DFT results

reaction Mo((CH3)3CN)2Cl2* → Mo(CH3C(CH2)(CH3)N)((CH3)3CN)Cl2* + H* on Mo(110) precovered with 9.1 NH per nm², 1.75 nm² cell by harmonic transition-state theory on RPBE//rev-vdW-DF2 (remark: the layer has a lower arrangement that the search missed; the layer rearranges into a higher form than its reference, and a lower one may exist; may be too fast, as any rise to the separated fragments isn't counted) => log10(reaction probability per collision from the gas) at 300 °C, site blocking by the layer ignored -23.7
dissociation of adsorbed Rh(CH2CHCH2)(CO)2 into adsorbed Rh(CH2CHCH)(CO)2 and H on CH3CH(CH2)CH3-precovered Al/Rh-terminated RhAl(110) (2.0 CH3CH(CH2)CH3/nm²), 1.01 nm² cell by harmonic transition-state theory on r²SCAN+rVV10//rev-vdW-DF2 (remark: the same calculation in rev-vdW-DF2 missed its lab check on clean surfaces' barriers; the barrier may be too high, as the path starts above the reactants' lowest state; may be too fast, as any rise to the separated fragments isn't counted) => log10(reaction probability per collision from the gas) at 300 °C, site blocking by the layer ignored 0.0
SiH4(ads) → SiH3(ads) + H(ads) on Ru(0001) at a F precoverage of 11.8 nm⁻², 1.02 nm² cell by harmonic transition-state theory on optB88-vdW//rev-vdW-DF2 (remark: the same calculation in rev-vdW-DF2 missed its lab check on clean surfaces' barriers; the barrier may be too high, as the path starts above the reactants' lowest state; the layer rearranges into a higher form than its reference, and a lower one may exist; a lower path, on which other bonds change too, may exist; the barrier may be too low, as DFT didn't follow the whole path; any barrier to entering the layer is left out) => log10(reaction probability per collision from the gas) at 300 °C, site blocking by the layer ignored -3.6
RhH(PF3)4* → RhH(PF3)3* + PF3* on NH-precovered Rh(111) (5.7 NH/nm²), 1.57 nm² cell by harmonic transition-state theory on RPBE//rev-vdW-DF2 (remark: any barrier to entering the layer is left out; may be too fast, as any rise to the separated fragments isn't counted) => log10(reaction probability per collision from the gas) at 300 °C, site blocking by the layer ignored -26.9
dissociation of adsorbed AlI3 into adsorbed AlI2 and I on the Ti-covered, Al-terminated Al3Ti(110) surface (17.9 Ti nm⁻²), 1.4 nm² cell by harmonic transition-state theory on rev-vdW-DF2 (remark: this method missed its lab check on clean surfaces' barriers; the surface itself rearranges; the program warned about an electronic state; the saddle is mainly another motion than the bond's breaking; may be too fast, as any rise to the separated fragments isn't counted; further bonds break past the saddle) => log10 of the fraction of gas-phase collisions with the surface that lead to reaction at 300 °C 0.0
SiH2I2(ads) → SiH2I(ads) + I(ads) on Si-terminated IrSi(011), axes b < a < c, at an F precoverage of 5.1 nm⁻², 1.57 nm² cell by harmonic transition-state theory on rev-vdW-DF2 (remark: this method missed its lab check on clean surfaces' barriers; any barrier to entering the layer is left out) => log10(reaction probability per collision from the gas) at 300 °C, site blocking by the layer ignored -2.0
SiH2I2* → SiHI2* + H* step on RhSi(011) with Si termination, MnP prototype, axes b < a < c, and 10.1 F per nm² preadsorbed, 1.58 nm² cell by harmonic transition-state theory on optB88-vdW//rev-vdW-DF2 (remark: the same calculation in rev-vdW-DF2 missed its lab check on clean surfaces' barriers; the layer has a lower arrangement that the search missed; the barrier may be too high, as the path starts above the reactants' lowest state; the surface itself rearranges; counts from the reactant's rearranged layer; the top may be too high, as its layer is in a higher form than the reactant's; may include a further rebuilding of the surface) => log10(reaction probability per collision from the gas) at 300 °C, site blocking by the layer ignored -10.6
the reaction Ru(CO)5* → Ru(CO)4* + CO* on Al-terminated RuAl(100) precovered with 14.9 Al per nm², 1.61 nm² cell by harmonic transition-state theory on RPBE//rev-vdW-DF2 (remark: the surface itself rearranges; the layer is metastable; may be too fast, as any rise to the separated fragments isn't counted; further bonds break past the saddle) => log10 of the fraction of gas-phase collisions with the surface that lead to reaction at 300 °C -8.8